First-principles data

formula	space group	method	result
Ba-Pt-Au compound Ba4PtAu	P4/mmm, tetragonal	r²SCAN	avg. Bader vol. (Ba) 34.2 Å³; avg. Bader vol. (Pt) 48.2 Å³; avg. Bader vol. (Au) 51.0 Å³
Pt-Ni-Al compound Pt2NiAl	Fm-3m, cubic	r²SCAN	avg. Bader vol. (Pt) 19.8 Å³; avg. Bader vol. (Ni) 10.0 Å³; avg. Bader vol. (Al) 4.7 Å³
Cu2MgSbS4	I-42m	r²SCAN	avg. Bader vol. (Cu) 14.1 Å³; avg. Bader vol. (Mg) 6.4 Å³; avg. Bader vol. (Sb) 23.6 Å³; avg. Bader vol. (S) 28.0 Å³
C8H8N2O4	P-1, triclinic	r2SCAN+rVV10	avg. Bader vol. (C) 9.0 Å³; avg. Bader vol. (H) 5.5 Å³; avg. Bader vol. (O) 15.3 Å³; avg. Bader vol. (N) 10.0 Å³
Sr4GeP4	P42/nmc, tetragonal	r2SCAN+rVV10	avg. Bader vol. (Sr) 20.1 Å³; avg. Bader vol. (Ge) 15.2 Å³; avg. Bader vol. (P) 37.0 Å³
potassium neptunium plutonium telluride K3Np2PuTe6	C2/m, monoclinic	r2SCAN+rVV10	avg. Bader vol. (K) 22.4 Å³; avg. Bader vol. (Np) 24.1 Å³; avg. Bader vol. (Pu) 23.7 Å³; avg. Bader vol. (Te) 50.1 Å³
strontium palladium germanide Sr2Pd5Ge4	Cmce, orthorhombic	r²SCAN	avg. Bader vol. (Sr) 19.6 Å³; avg. Bader vol. (Pd) 21.1 Å³; avg. Bader vol. (Ge) 18.9 Å³
Ta-Zn compound TaZn3	Pm-3m, cubic	r²SCAN	avg. Bader vol. (Ta) 15.9 Å³; avg. Bader vol. (Zn) 14.3 Å³
La-Rh-Zn compound La2RhZn6	P-3m1, trigonal	r²SCAN	avg. Bader vol. (La) 22.4 Å³; avg. Bader vol. (Rh) 22.9 Å³; avg. Bader vol. (Zn) 17.5 Å³
sodium gold sulfide Na3AuS2	R-3c, rhombohedral	r²SCAN	avg. Bader vol. (Na) 9.8 Å³; avg. Bader vol. (Au) 33.9 Å³; avg. Bader vol. (S) 37.7 Å³
cobalt cadmium nitride Co3CdN	Pm-3m, cubic	r²SCAN	avg. Bader vol. (Co) 10.7 Å³; avg. Bader vol. (Cd) 15.3 Å³; avg. Bader vol. (N) 8.3 Å³
Ta-Co-Cu-Al compound TaCoCuAl	F-43m, cubic	r²SCAN	avg. Bader vol. (Ta) 14.3 Å³; avg. Bader vol. (Co) 17.0 Å³; avg. Bader vol. (Cu) 14.5 Å³; avg. Bader vol. (Al) 7.3 Å³
manganese aluminum germanide Mn3Al2Ge	Cmmm, orthorhombic	r²SCAN	avg. Bader vol. (Mn) 14.0 Å³; avg. Bader vol. (Al) 11.0 Å³; avg. Bader vol. (Ge) 19.4 Å³
Re-Rh-Pt compound Re6RhPt	P-6m2, hexagonal	r²SCAN	avg. Bader vol. (Re) 14.2 Å³; avg. Bader vol. (Rh) 14.7 Å³; avg. Bader vol. (Pt) 16.6 Å³
Hf-Mn-Zn compound Hf4MnZn3	P4/mmm, tetragonal	r²SCAN	avg. Bader vol. (Hf) 15.8 Å³; avg. Bader vol. (Mn) 17.8 Å³; avg. Bader vol. (Zn) 18.7 Å³
La3O4Te	P4/mmm, tetragonal	r²SCAN	avg. Bader vol. (La) 20.4 Å³; avg. Bader vol. (O) 14.7 Å³; avg. Bader vol. (Te) 49.2 Å³
Mg8RuAu2	Immm	r²SCAN	avg. Bader vol. (Mg) 7.1 Å³; avg. Bader vol. (Ru) 56.1 Å³; avg. Bader vol. (Au) 46.4 Å³
C7H9N3O	P21/c, monoclinic	r2SCAN+rVV10	avg. Bader vol. (C) 9.8 Å³; avg. Bader vol. (H) 4.6 Å³; avg. Bader vol. (O) 18.1 Å³; avg. Bader vol. (N) 14.2 Å³
Rb4Bi3SbSe8	R-3m, rhombohedral	r2SCAN+rVV10	avg. Bader vol. (Rb) 28.4 Å³; avg. Bader vol. (Bi) 24.0 Å³; avg. Bader vol. (Sb) 22.9 Å³; avg. Bader vol. (Se) 36.5 Å³
silver tantalum niobium oxide Ag2TaNbO6	P21212, orthorhombic	r²SCAN	avg. Bader vol. (Ag) 16.5 Å³; avg. Bader vol. (Ta) 9.0 Å³; avg. Bader vol. (Nb) 8.9 Å³; avg. Bader vol. (O) 11.8 Å³
Sc-Mg-Zn compound ScMg2Zn	Cmcm, orthorhombic	r²SCAN	avg. Bader vol. (Sc) 14.6 Å³; avg. Bader vol. (Mg) 10.9 Å³; avg. Bader vol. (Zn) 39.9 Å³
ruthenium rhodium gallium germanide RuRhGaGe	F-43m, cubic	r²SCAN	avg. Bader vol. (Ru) 15.8 Å³; avg. Bader vol. (Rh) 15.7 Å³; avg. Bader vol. (Ga) 10.7 Å³; avg. Bader vol. (Ge) 12.3 Å³
La-Pd-Cu compound LaPd2Cu	Pnma, orthorhombic	r²SCAN	avg. Bader vol. (La) 20.6 Å³; avg. Bader vol. (Pd) 20.4 Å³; avg. Bader vol. (Cu) 13.4 Å³
Ru(HF2)F3	C2/c	r2SCAN+rVV10	avg. Bader vol. (Ru) 10.7 Å³; avg. Bader vol. (H) 0.8 Å³; avg. Bader vol. (F) 14.1 Å³